First-principles data

Calculations on Ag3BiGa2Se6 in I-4, tetragonal with HSE06 yield a calculated smallest valence-to-conduction band gap at the same k-point of 1.805 eV.
With v2-sregTM, we obtain for δ′-dititanium nitride in I4_1/amd, tetragonal (+2.25% (110) biaxial strain, out-of-plane dimension fixed) a calculated energy gap of 0.0 eV.
Calculations on C4H6O2Se2 in P-1, triclinic (at the lattice parameters of C4H6O2S2) with HSE06+D3 yield a mean NN distance of 1.223 Å and a mean distance between the Se site and its first-shell neighbors of 1.955 Å.
Calculations on SbSrZr in I4/mmm, tetragonal ((001)-plane biaxial strain: +3.6%) with TM yield a density of states within about 0.2 eV of the Fermi energy of 1.103 states/eV per atom, a strain-induced change in total energy of 21.77 meV per atom and an average in-plane stress (tensile positive) of 3.197 GPa.
Calculations on chalcopyrite copper gallium sulfide with PBEsol yield a second-order elastic constant C44 of 52.43 GPa, a νH of 0.310, a longitudinal acoustic velocity (polycrystalline average) of 5.553 km/s, a transverse elastic wave velocity in the polycrystal of 2.913 km/s and a θD from the mean sound velocity of 368.1 K. In experiments on CuGaS2 (I-42d), the Debye temperature is 356 K (limit T to 0 K).
With HSE06, we obtain for aluminum tetraoxycarbide in Cmc2_1, orthorhombic (-1% axial strain in the [100] direction) a photon energy at which the absorption coefficient reaches 10 μm⁻¹ of 6.397 eV, a reflectivity at 589 nm of 7.187 %, a n at 589 nm of 1.732, an imaginary part of the refractive index at 589 nm of 0.000, a n at 193 nm of 2.091 and an imaginary part of the refractive index at 193 nm of 0.155. Measurements on unstrained Al4CO4 (orthorhombic) find a refractive index of 2.01 (at 589 nm, greatest principal value).
Calculations on Al2TaNbO8 in Cm (-2% biaxial strain in the (100) plane) with r2SCAN yield a calculated energy gap of 4.3 eV.
Calculations on Mg7PbS6Se2 in P3m1, trigonal with HLE16 yield a calculated energy gap of 2.6 eV.
Calculations on BaMnO4Zn in Fmm2, orthorhombic with PET-OMat-S (machine-learned potential) yield a frequency of the highest optical mode at Γ in the computed cell of 646.0 cm-1.
Calculations on ordered Rb1.5K0.5ZnPb in Pm, monoclinic with PET-OMAD-S (machine-learned potential) yield an incompressibility of 11 GPa.
Calculations on Al2C2CrTa3 in P3m1, trigonal with HSE06 (remark: without LO-TO splitting) yield a highest phonon wavenumber at q = 0 (without LO–TO splitting) of 707 cm-1.
Calculations on AgAs2K4Rb in R-3m, rhombohedral with HSE06 yield a calculated smallest valence-to-conduction band gap at the same k-point of 1.478 eV.
Calculations on ordered Ba0.5Ca0.5TiO3 in Amm2, orthorhombic ((010)-plane biaxial strain: -3%) with r2SCAN yield a volume per atom of 12 Å³/atom.
With MACE-MPA-0+D3(BJ) (machine-learned potential), we obtain for LuMg2O2P2Y in P2/m, monoclinic a volume per atom of 17 Å³/atom.
With PET-MAD-S 1.6 (machine-learned potential), we obtain for ordered Cd0.25Hg0.5Zn0.25Te in R3m, rhombohedral a heat of formation of -0.2 eV per atom.
With rVV10, we obtain for ordered Bi2S0.5Se0.5Te2 in Cm, monoclinic a heat of formation of -0.3 eV per atom.
With HSE06, we obtain for Cu6NiPt in P4/mmm, tetragonal a calculated energy gap of 0.0 eV.
Calculations on RbCuMnTe2 in I-4m2 with r2SCAN yield a heat of formation of -0.7 eV per atom.
Calculations on Be3HgS4 in P-43m, cubic with PET-OMat-S (machine-learned potential) yield an incompressibility of 80 GPa.
Calculations on Ti3Se5 in C2/c (+3.6% uniaxial strain along [010], other dimensions held) with GFN1-xTB (tight binding) yield a density of states within about 0.4 eV of the Fermi energy of 2.498 states/eV per atom.
With r2SCAN, we obtain for OP3Zr4 in Cmmm, orthorhombic (+3.6% shear, axes [001] and [010]) a density of states within about 0.2 eV of the Fermi energy of 0.520 states/eV per atom, a strain-induced change in total energy of 3.606 meV per atom and a shear stress τ of 1.919 GPa.
With PBEsol, we obtain for Ta5Nb2 in I4/mmm (-4.5% biaxial strain in the (001) plane) a volume per atom of 17 Å³/atom.
Calculations on Bi6O12Ru in R-3, rhombohedral with HSE06 yield a total magnetic moment per atom of 0.1 μB per atom.
Calculations on L10 MnNi in P4/mmm with rSCAN yield a total magnetic moment per atom of 0.0 μB per atom.